Simulation summary

[r²SCAN] Eu6OsO12 (R-3): magnetisation = 1.63 T, spin polarisation at Fermi level = 100 %
[r2SCAN+rVV10] orthorhombic VAt₂Cl (Cmcm): magnetisation = 0.18 T, spin polarisation at Fermi level = 100 %
[r²SCAN] tetragonal Ni₉Ge₂Si (P4/mmm): magnetisation = 0.028 T, spin polarisation at Fermi level = -36 %
[r²SCAN] NiZr6Cl15 (Im-3m): magnetisation = 0.021 T, spin polarisation at Fermi level = 92 %
[r²SCAN] Fe4CoNi (C2/m): magnetisation = 2.37 T, spin polarisation at Fermi level = -64 %
[r2SCAN+U] BaMo2(P2O7)2 (C2/c): magnetisation = 0.13 T
[r2SCAN+U] monoclinic Cr₃AlCa₆Si₆O₂₄ (C2/c): magnetisation = 0.082 T
[r²SCAN] cubic CoEuNaH₆ (F-43m): magnetisation = 0.91 T, spin polarisation at Fermi level = 99 %
[r²SCAN] tetragonal GaNi₁₂Hf₃ (P4/mmm): magnetisation = 0.023 T, spin polarisation at Fermi level = -64 %
[r²SCAN] monoclinic CrRbGeS₃ (P2₁/m): magnetisation = 0.24 T
[r²SCAN] PaNiRh2 (P4/mmm): magnetisation = 0.062 T, spin polarisation at Fermi level = -63 %
[r²SCAN] V5CrRu2 (I4/mmm): magnetisation = 0.074 T, spin polarisation at Fermi level = -36 %
[r²SCAN] rhombohedral Fe₈Hf₃Ge (R3m): magnetisation = 1.10 T, spin polarisation at Fermi level = -7 %
[r2SCAN+U] brannerite-type Ti₂PuO₆: magnetisation = 0.42 T
[r²SCAN] tetragonal Ni₆CoFe (P4/mmm): magnetisation = 1.28 T, spin polarisation at Fermi level = -69 %
[r²SCAN] hexagonal CuFe₃Zr₃Ge₂ (P-62m): magnetisation = 0.58 T, spin polarisation at Fermi level = 8 %
[r²SCAN] cubic SnPdHf₆ (Pm-3): magnetisation = 0.022 T, spin polarisation at Fermi level = -8 %
[r²SCAN] hexagonal In₃La₅Sr (P-62m): magnetisation = 0.075 T, spin polarisation at Fermi level = 51 %
[r2SCAN+rVV10] Ba6SbSe4 (Cmcm): magnetisation = 0.027 T, spin polarisation at Fermi level = 42 %
[r²SCAN] tetragonal AlPt₆Co (P4/mmm): magnetisation = 0.35 T, spin polarisation at Fermi level = 3 %
[r²SCAN] BiO2 (R3m): magnetisation = 0.14 T, spin polarisation at Fermi level = -92 %
[r²SCAN] tetragonal ZnSrBa₂ (P4/mmm): magnetisation = 0.033 T, spin polarisation at Fermi level = -21 %
[r²SCAN] orthorhombic cobalt hydrogencyanamide (CoC₂N₄H₂) (Pnnm): magnetisation = 0.38 T
[r2SCAN+rVV10] Mn2AsTe2 (R-3m): magnetisation = 0.73 T, spin polarisation at Fermi level = 74 %
[r²SCAN] Gd3AcV4O16 (C222): magnetisation = 0.24 T
[r2SCAN+rVV10] trigonal FeMnY₂Cl₂ (P3m1): magnetisation = 0.037 T, spin polarisation at Fermi level = 19 %
[r2SCAN+rVV10] monoclinic Pu₂UTl₂Se₆ (C2/m): magnetisation = 0.40 T
[r2SCAN+U] monoclinic NpSr₂Cs₂O₆ (C2/m): magnetisation = 0.050 T
[r²SCAN] orthorhombic Pt₅Co₂Fe (Pbam): magnetisation = 0.94 T, spin polarisation at Fermi level = -37 %
[r²SCAN] monoclinic CuSr₅ (Cm): magnetisation = 0.026 T, spin polarisation at Fermi level = -6 %
[r²SCAN] WCrNi14 (P4/mmm): magnetisation = 0.18 T, spin polarisation at Fermi level = -83 %
[r²SCAN] tetragonal GaNiCoV (I-4m2): magnetisation = 0.72 T, spin polarisation at Fermi level = 86 %